First-principles data

Compound & Symmetry & Case & expt. & Theory & Result \\
\hline
Bi2O2Se & I4/mmm & +3% [001] uniaxial strain & - & PBEsol & minimum optical phonon frequency ω_min at the Γ point (imaginary modes negative) 42.39 cm-1 \\
w-AlN & - & in the unit cell of GaN & unstrained AlN (P63mc): electronic permittivity = 4.6; unstrained AlN (wurtzite, P63mc): refractive index = 2.15 (300 K, infrared) & PBE & minimum optical phonon frequency ω_min at the Γ point (imaginary modes negative) 234.3 cm-1; orientationally averaged electronic relative permittivity ε_r,∞ 4.795; long-wavelength index of refraction (isotropic average) 2.190; birefringence Δn (n_e − n_o) 0.059 \\
Ba2PbHfO6 & Fm-3m & in the unit cell of Ba2PbTiO6 & - & r²SCAN & minimum optical phonon frequency ω_min at the Γ point (imaginary modes negative) -90.66 cm-1 \\
Ga2Al3As5 & I-4m2 & +1.6% biaxial strain in the (001) plane & - & PBE & minimum optical phonon frequency ω_min at the Γ point (imaginary modes negative) 59.86 cm-1 \\